According to PET-OMAD-S (machine-learned potential), Cr3Ge (Pm-3n) (-1% biaxial strain in the (001) plane) has a ΔE vs. the undeformed cell of 3.746 meV atom⁻¹ and a mean in-plane stress σ$_{∥}$ (positive = tensile) of -5.218 GPa.
According to SCAN, ordered PdIn$_{0.5}$Ga$_{0.5}$ (Fm$\bar{3}$m) has a formation energy of -0.50 eV per atom.
At the DFT (LDA) level, LaAgZnAs2 (P3m1) shows a calculated direct band gap of 0.256 eV.
At the DFT (PBEsol) level, MgLa$_{2}$ (Cmcm) (+1% (001) biaxial strain) shows a wavenumber of the lowest-lying optical phonon at the Brillouin zone centre (negative if imaginary) of 26.10 1/cm.
At the hybrid DFT (HSE06) level, ordered Hg$_{0.25}$Zn$_{0.75}$Te$_{0.25}$Se$_{0.75}$ (Pm) (remark: without LO-TO splitting) shows a top zone-centre optical mode of 213 1/cm.
At the SCAN+rVV10 level, CdZnPbO4 (Imma) (remark: doubtful: the gap is so narrow that the bands may be crossed or inverted) shows a calculated direct band gap of 0.087 eV.
According to r²SCAN+rVV10, ordered PbGe$_{0.5}$Si$_{3.5}$ (R3m) (remark: doubtful: it includes the strain energy of another functional's geometry) has a formation energy of 0.30 eV per atom.
At the r²SCAN+rVV10 level, ordered Cd$_{0.5}$Hg$_{0.5}$Se$_{0.5}$Te$_{0.5}$ (P$\bar{6}$m2) shows a D$_{calc}$ of 6.421 g/cm3, an avg. NN distance r$_{NN}$ of 2.733 Å, an a-axis length of 4.475 Å, a lattice parameter c of 15.50 Å and an avg. NN distance at the Cd site (4 neighbors) of 2.803 Å.
According to hybrid DFT (HSE06), ordered Cd$_{0.5}$Zn$_{0.5}$S$_{0.25}$Te$_{0.75}$ (P3m1) has a calculated direct band gap of 0.909 eV.
At the rVV10 level, Sn2SeS (Pmc21) shows a maximum zone-centre phonon frequency ω$_{max}$ of the modelled cell of 246.9 1/cm.
At the r²SCAN+D3(BJ) level, WTiMo2S8 (P-6m2) shows an a-axis length of 3.203 Å, a lattice parameter c of 24.54 Å, a D$_{calc}$ of 5.179 g/cm3 and an avg. NN distance r$_{NN}$ of 2.406 Å.
At the MACE-MPA-0 (machine-learned potential) level, CaMg$_{2}$Cu$_{2}$ (I4/mmm) shows a B$_{0}$ of 43 GPa.